polar orthorhombic (Pca21) Hf0.5Zr0.5O2 with Sc on 12.5% of the cation sites and compensating vacancies on 3.12% of the O sites, (001) film at 0% biaxial strain, one quasi-random Hf14Zr14Sc4O62 cell, uniform polarization reversal with oxygen crossing the cation planes, through Pbcm
functional: LDA
remark: the same calculation in r2SCAN+rVV10 missed its lab check; real films switch at far lower fields
intrinsic E_c from the steepest slope of the path (forward): 19.3 MV/cm
E_c,int from the path's maximum slope, backward direction: 20.7 MV/cm

amorphous In-Ga-Zn oxide (In:Ga:Zn = 3:1:1), O atom (bonded to 3 In and 1 Zn; 3.06 Å from the defect) at an O vacancy holding two H (charge +2; as one H on metal and a hydroxyl; the missing O was bonded to 3 In and 1 Zn; nearest metals In at 2.1 Å, In at 2.2 Å, Zn at 2.7 Å, In at 2.7 Å and Zn at 2.9 Å)
functional: LAK on r2SCAN geometries
remark: such values missed their lab check; a learned potential made the glass
¹⁷O QCC (C_Q): 1.43 MHz

wurtzite AlN co-doped with Ga (16.7% of cation sites) and Y (16.7% of cation sites), zero stress, single Al₃₂Ga₈Y₈N₄₈ SQS, homogeneous polarization switching via the nonpolar h-BN-like phase
functional: r2SCAN+rVV10
remark: this method missed its lab check; real films switch at far lower fields
intrinsic E_c from the steepest slope of the path (forward): 29.4 MV/cm
E_c,int from the path's maximum slope, backward direction: 29.5 MV/cm

H-terminated Si(111) (one H per surface Si) after addition of 1.7 HF per nm², recoil ejection of H from the surface, outermost H atom with 1 H-Si bond to the surface, 4.474 eV recoil along the outward surface normal, 1.15 nm² cell, 0 K, single trajectory
functional: r2SCAN molecular dynamics
elevation of H relative to its starting height at an elapsed time of 1.88 fs: 0.54 Å
elevation of H relative to its starting height at an elapsed time of 4.05 fs: 1.06 Å
elevation of H relative to its starting height at an elapsed time of 6.83 fs: 1.56 Å
elevation of H relative to its starting height at an elapsed time of 10.54 fs: 2.02 Å
elevation of H relative to its starting height at an elapsed time of 16 fs: 2.52 Å

the aqueous cleavage of the Si-N bond of Si(NHSiH3)2F-NHSiH3 (a cluster model of silicon nitride) by H3PO4 with H3O⁺, 3 further explicit waters, etchant at 1 mol/L, its parts already together, associative path
functional: LC-ωPBE-D3(BJ)/SMD//B3LYP-D4
remark: this method missed its lab check
ΔG of the reactant complex vs. separated reactants (25 °C): 16.2 kJ mol⁻¹
free energy of the Si–O bond-forming transition state TS1 relative to the isolated reactants at 25 °C: 27.0 kJ mol⁻¹
G(adduct intermediate) − G(separated reactants) at 25 °C: -8.1 kJ mol⁻¹
ΔG‡(TS2) with respect to the separated reactants for Si–N bond scission at 25 °C: 9.9 kJ mol⁻¹

gas-phase oxidative addition IrCp(CO) + GeH4 → IrH(GeH3)Cp(CO)
functional: PW6B95-D3(BJ)//ωB97X-D3(BJ)
remark: the same calculation in ωB97M-V missed its lab check on transition metals' reaction enthalpies; strong spin-orbit coupling is left out
Δ_rH(298 K): -281.4 kJ mol⁻¹

amorphous SiO2 with 4.1 OH per nm², band of the O-H stretch of hydrogen-bonded OH bonded to Si (the highest in wavenumber of 3 such; one mode per cell) at the reacting site after the step O-H* + SiMe3(NC4H8) → O-SiMe2(NC4H8)* + CH4, 1.5 nm² cell
functional: r2SCAN+rVV10
remark: such values missed their lab check in r2SCAN+rVV10; one small patch, and a learned potential made the glass; the product may have lower forms; rough for a hydrogen-bonded group
Morse-estimated fundamental ν_01: 3169 cm^-1

[SiO₂(C₉H₆NO)(OH)]²⁻(aq), tetrahedral, singlet, ligand bound by 1 phenolic O; ligand, in any protonation state: 8-hydroxyquinolinate
functional: B3LYP-D4/C-PCM with 12 explicit outer waters
⟨r(Si–O_phenolic)⟩: 1.701 Å
⟨r(Si–O_oxo)⟩: 1.597 Å
mean Si–OH bond distance: 1.673 Å
number of hydrogen bonds donated to outer-sphere water molecules: 1
number of hydrogen bonds accepted from outer-sphere water molecules: 9

amorphous 2:1:1 indium-gallium-zinc oxide, O atom (neighbours Zn at 2.01 Å (which has 4 O), In at 2.15 Å (6 O), In at 2.16 Å (6 O), In at 2.18 Å (5 O); 2.27 Å from the defect) at an O vacancy holding one H (charge +1; as H on metal; the missing O was bonded to 3 In and 1 Zn; nearest metals In at 2.0 Å, Zn at 2.0 Å, In at 2.3 Å, In at 2.4 Å and Ga at 3.2 Å)
functional: HSE06 ΔSCF on r2SCAN geometries
remark: not checked against measurements; a learned potential made the glass; without the cell's charged background, about 0.2 eV higher per unit of positive charge
O 1s core-level binding energy shift relative to the O average in the defect-free film: -0.29 eV

Ga₂O₃ in the amorphous state, O atom (bonded to 3 Ga at 1.84 to 1.92 Å), defect-free quenched configuration #6
functional: HSE06 on r2SCAN geometries
remark: such values missed their lab check; a learned potential made the glass
¹⁷O QCC (C_Q): 5.44 MHz

NH2 adsorbed on bare tetragonal SrTiO3(001), SrO-ended, coverage 0.83 per nm², intact
functional: RPBE-D3//r2SCAN+rVV10
remark: not checked against measurements; the real surface's reconstruction is left out
E_ad (negative values indicate attraction to the surface): -0.80 eV

4H-SiC [P63mc], Sc on Si's site next to Si on C's site, 4H polytype, charge 0, spin 1/2, on the quasi-cubic site of C and the quasi-cubic site of Si, about C3v symmetry, nucleus: Sc with 4 C at 2.07 to 2.28 Å and 4 Si at 2.53 to 2.63 Å, part of the defect, 2.53 Å from the atom with the most spin
functional: DD-PBE0 on HSE06 geometries
remark: transition-metal guests' couplings missed their lab check
scandium-45 isotropic hyperfine constant: 30.7 MHz
b(⁴⁵Sc) (where A_∥ = a + 2b): 26.8 MHz

RuAl [#221], interstitial C paired with interstitial N, CsCl type structure, 108-site supercell, 4.21 Å apart, sharing 1 host neighbour, C beside 2 Al and 4 Ru, N beside 2 Al and 4 Ru
functional: r²SCAN
change in relaxation volume upon pair formation: 0.1 Å³
largest shift in position of any host atom: 0.43 Å
Bader charge on C: -1.55 e
shortest carbon-aluminum distance: 1.92 Å
Bader charge on N: -1.71 e
shortest nitrogen-aluminum distance: 1.82 Å

ordered Hf₀.₅Zr₀.₅O₂ [#7], yttrium at the hafnium position paired with nitrogen at the oxygen position (YHf–NO), polar orthorhombic phase, Hf and Zr in alternate (001) planes, charge +2, on the O site with 2 Zr at 2.04 to 2.16 Å and 1 Hf at 2.13 Å, atom: N with 2 O at 1.46 to 1.48 Å and 2 Zr at 2.12 to 2.28 Å, part of the defect
functional: HSE06 ΔSCF on r2SCAN geometries
remark: such values missed their lab check
N 1s core-level binding energy shift relative to substitutional N on the O site in charge state -1: 6.34 eV

gaseous Fe(CO)4(OH2), name: aquatetracarbonyliron
functional: G0W0@ωB97X-D3(BJ)//ωB97X-D3(BJ)
remark: not checked against measurements
binding energy of occupied level 1, counted from the highest, with levels of like energy grouped: 7.6 eV
binding energy of occupied level 2, counted from the highest, with levels of like energy grouped: 8.8 eV
binding energy of occupied level 3, counted from the highest, with levels of like energy grouped: 14.3 eV
binding energy of occupied level 4, counted from the highest, with levels of like energy grouped: 14.5 eV
binding energy of occupied level 5, counted from the highest, with levels of like energy grouped: 15.4 eV
binding energy of occupied level 6, counted from the highest, with levels of like energy grouped: 15.6 eV

Si2H6 adsorbed on bare GaAs(110), coverage 0.74 per nm², intact
functional: HSE06-D3//r2SCAN+rVV10
remark: the same calculation in r2SCAN+rVV10 missed its lab check
E_ad (negative values indicate attraction to the surface): -0.84 eV

ordered Ga₀.₈₇₅Al₀.₁₂₅As [#216], tellurium at the arsenic position (TeAs), ordered alloy, 16e site, 4 Ga neighbours at a mean 2.46 Å
functional: DD-RSH-CAM + a hydrogenic model with r2SCAN's band mass
remark: spin-orbit coupling matters here, and is left out; this method missed its lab check
(+1/0) level relative to the valence band maximum: 1.71 eV
(+1/0) level's depth below the conduction band minimum: 0.00 eV

amorphous HfO₂ with 6.7 OH/nm² after adsorption of 1.7 HCl/nm², reaction HCl(g) → HCl(surface, split or whole), surface area of 1.20 nm² per cell
functional: HSE06//r2SCAN+rVV10
remark: not checked against measurements; a rebuilt layer, which a real surface needn't reach; one patch of a glass that a learned potential made
average reaction energy from zero to this coverage: -1.42 eV
coverage-averaged reaction energy, 0.8 nm⁻² → this coverage: -1.61 eV

gallium zinc oxide (amorphous, 5 Ga per 1 Zn), Zn atom (bonded to 4 O; 3.03 Å from the defect) at an O vacancy holding two H (charge +2; as one H on metal and a hydroxyl; the missing O was bonded to 3 Ga; nearest metals Ga at 1.9 Å, Ga at 2.0 Å, Ga at 2.1 Å, Zn at 3.0 Å and Ga at 3.1 Å)
functional: HSE06 on r2SCAN geometries
remark: such values missed their lab check; a learned potential made the glass
QCC C_Q for Zn-67: -11.9 MHz

IrAl [#221], bound He–vacancy pair, with the vacancy on the Ir site,, He with 8 Al and 6 Ir neighbors
functional: r²SCAN
remark: not checked against measurements; the real crystal is probably full of vacancies, unlike this ideal one
binding energy E_b between the vacancy and the He interstitial (zero-point vibrations omitted, positive if binding is favourable): 4.30 eV
E_b of interstitial He to the vacancy (with ZPE, E_b > 0 for attraction): 4.34 eV

baddeleyite (ZrO₂), strontium at the zirconium position paired with carbon at the oxygen position (SrZr–CO), global-minimum configuration found for each charge state
functional: r²SCAN
remark: not checked against measurements
relaxation volume for q = -1, E_F at the VBM: 17.9 Å³
relaxation volume at charge -1, Fermi level at the bottom of the conduction band: 17.8 Å³

gallium zinc oxide (amorphous, 1 Ga per 1 Zn), O atom (neighbours Ga at 1.81 Å (which has 4 O), Zn at 1.91 Å (4 O), Zn at 1.96 Å (4 O); 2.28 Å from the defect) at an O vacancy (charge +2; the missing O was bonded to 2 Ga and 1 Zn; nearest metals Ga at 2.0 Å, Ga at 2.1 Å, Zn at 2.1 Å, Ga at 2.2 Å and Ga at 3.2 Å), 1 eV line broadening, absolute energy scale set by the measured peak of ZnO
functional: r2SCAN with a full core hole
remark: such values missed their lab check; a learned potential made the glass; includes a lasting rearrangement of the glass
photon energy at which the O K-edge absorption cross section first reaches 0.25 Mb: 531.99 eV
absorption-weighted mean photon energy ⟨E⟩ at the O K edge from 528 to 548 eV: 538.67 eV
location of the 1st of 2 maxima in the O K-edge absorption cross-section: 535.9 eV
E_peak (O K-edge XAS, 2nd of 2 peaks): 542.7 eV

the aqueous cleavage of the Si-O bond of Si(CH3)2(OH)-OSi(OH)3 (a cluster model of a low-k organosilicate) by HF2⁻ with NH4⁺, 3 further explicit waters, etchant at 1 mol/L, its parts already together, associative path
functional: B3LYP-D4/C-PCM
remark: this method missed its lab check
free energy difference at 25 °C between the two points that fix the ωB97M-V barrier (upper minus lower): 67.2 kJ mol⁻¹

β-Si₃N₄(0001) passivated by 6.0 NH₂ and 6.0 NH per nm², etch step (*N)SiF3 + HF(g) + H2O(g) → *NH + H2O(g) + SiF4(g) (HF breaking the last Si-N back bond, with H2O as the proton's relay; once the site has reacted with 2 HF; the site also has a dative bond), surface area of 1.50 nm² per cell
functional: transition-state theory on rev-vdW-DF2//r2SCAN+rVV10
remark: r2SCAN+rVV10 missed its lab check on barriers; the reference surface relaxed to a lower form
log10 k (k in s⁻¹) at 25 °C, starting from the adsorbed state: -6.5
log10 k (k in s⁻¹) at 250 °C, starting from the adsorbed state: 1.8
log10 k (k in s⁻¹) at 600 °C, starting from the adsorbed state: 6.2